Simulation summary

gaseous Ga(OEt)⁺, doublet, cation of: ethoxogallium by ωB97X-D3(BJ) -> q_Hirshfeld(Ga) 0.70 e, Hirshfeld charge on the ethoxy ligand 0.30 e, Hirshfeld spin on Ga 0.01, spin population on the ethoxido ligand from Hirshfeld analysis 0.98
Ni (space group Fm-3m), H migration by the interstitial mechanism, ferromagnetic by r2SCAN on rescaled RPBE geometries (remark: the same calculation in RPBE missed its lab check on activation energies; this functional tends to overestimate metals' moments) -> activation barrier for 3D migration neglecting zero-point vibrational energy 0.40 eV, Em for 3D diffusion (incl. RPBE ZPE) 0.45 eV
bare W(110), MoCl5 adsorbed on a full inhibitor layer of acetic acid (bound by AcOH → C2H3O2* + ½ H2; 7.4 per nm²), 1.48 nm² cell by transition-state theory on rev-vdW-DF2//r2SCAN+rVV10 (remark: not checked against measurements; each molecule is taken to wait as the bound ion; the adsorbed precursor is ionized, so this holds only at about one per cell; with estimated vibrations) -> Arrhenius activation energy of molecular desorption at 400 °C 1.31 eV, log10(k_des/s⁻¹) for molecular desorption at 250 °C 4.2, log10(k_des/s⁻¹) for molecular desorption at 400 °C 7.0, log10(k_des/s⁻¹) for molecular desorption at 550 °C 8.8
gaseous GeF3I⁻, doublet, anion of: trifluoroiodogermane by ωB97X-D3(BJ) -> maximum Hirshfeld spin population on a single F atom 0.10, Hirshfeld spin on I 0.41
InGaZnO4 (R3m) with La on 25% of the Zn sites (3.1×10²¹ cm⁻³), crystal with Ga and Zn in separate layers, periodic array of neutral dopants, at the undoped r2SCAN lattice, no spin-orbit coupling by LAK on r2SCAN geometries (remark: not checked against measurements) -> EF − EC 1.820 eV
aqueous conversion of [Cu(C3H6NO2)(H2O)] (distorted T-shaped, singlet, ligand bound by 1 amine N and 1 carboxyl O) to [Cu(C3H6NO2)(H2O)2] (T-shaped, singlet, ligand bound by 1 amine N), balanced by liquid water; ligand, in any protonation state: L-alaninate by LC-ωPBE-D3(BJ)/SMD//B3LYP-D4 with no outer waters (remark: not checked against measurements) -> standard Gibbs energy change at 25 °C 19.6 kJ/mol
amorphous multicomponent oxide with In, Ga and Zn cations in a mole ratio of 4:2:3, O atom (bonded to 1 In and 3 Zn at 1.99 to 2.04 Å), melt-quench model no. 4, without defects by r2SCAN (remark: such values missed their lab check; a learned potential made the glass) -> ¹⁷O C_Q -3.78 MHz, η (EFG) 0.21
reaction Al(N(CH3)2)3(g) + IrF6(g) + 3/2 H2(g) → IrAl(s) + 3 CH3NCH2(g) + 6 HF(g) by ωB97M(2) with measured sublimation enthalpies and rev-vdW-DF2's formation energy of the solid (remark: the same calculation in ωB97M-V missed its lab check) -> ΔHr at 298 K -4.69 eV
pair of neutral K and Ni atoms in vacuum, lowest electronic state obtained, classical binary collision, repulsive part of the potential only, energy in the centre-of-mass frame by scalar-relativistic ωB97M-V (remark: not checked against measurements) -> elastic momentum-transfer cross section Qm at 100 eV 3.04 Å², elastic momentum-transfer cross section Qm at 300 eV 1.83 Å², elastic momentum-transfer cross section Qm at 1000 eV 0.987 Å², elastic momentum-transfer cross section Qm at 3000 eV 0.480 Å²
P4mm PbZr₀.₅Ti₀.₅O₃(001) ferroelectric capacitor with SrO-terminated SrMoO₃(001) top and bottom electrodes in short circuit, 17 cation planes thick, ending in (Zr,Ti)O2, ordered alloy, cubic perovskite SrMoO3 strained to fit the film, abrupt single-domain model by PBEsol on r2SCAN+rVV10 geometries (remark: not checked against measurements; carriers spilled into the film in r2SCAN+rVV10, so barriers and fields reflect a pinned band edge, not the interface) -> Ez in the film (+z along the out-of-plane polarization) -4.7 MV/cm
diamond cubic Si (space group Fd-3m), Sn on Si's site next to interstitial C, charge +1, spin 1/2, about Cs symmetry, nucleus: Si with 4 Si at 2.31 to 2.36 Å, 3.39 Å from the atom with the most spin, mean of 2 alike by r2SCAN on HSE06 geometries (remark: sensitive to the k-mesh) -> spin density integrated over the atom's Voronoi cell 0.040 electrons
a single Cu adatom on two layers of pseudomorphic Nb on Ta(110) by r2SCAN+rVV10 (remark: the added element's arrangement is assumed) -> shortest distance to an Nb atom at the most stable adsorption site 2.57 Å, had at the global-minimum site (zero at the clean surface's outermost atom) 1.91 Å, Bader charge at the lowest-energy site -0.47 e, magnitude of the adatom's Hirshfeld magnetic moment (spin only) at the lowest-energy site 0.00 μ_B
gaseous SiMe3(nPr) by PBE0-D3(BJ) -> permanent dipole moment 0.02 D, E(HOMO) -7.80 eV, computed HOMO/LUMO gap, ΔEH-L 7.56 eV, zero-point vibrational correction 537.0 kJ/mol, standard absolute molar entropy, 298 K 433 J/(mol K), harmonic wavenumber of the most intense infrared absorption 857 1/cm
I⁻ formation from gaseous SiH₂FI by electron-induced ion-pair dissociation, leaving SiH₂F⁺ by ωB97M-V//ωB97X-D3(BJ) (remark: not checked against measurements) -> thermochemical threshold Eth(0 K) 8.30 eV
Ge-doped Pbcn Hf₀.₅Zr₀.₅O₂ (37.5 cat.% Ge), σ = 0, single SQS configuration, Ge₁₂Hf₁₀Zr₁₀O₆₄ by r2SCAN+rVV10 -> cell volume per cation 32.11 Å³
one Co atom on free-standing pristine monolayer 1H-WSe2, at 6% biaxial tension by r2SCAN+rVV10 (remark: not checked against measurements; may not be converged; assumes that the spin changes freely) -> through-plane migration barrier across the sheet from the deepest site 1.24 eV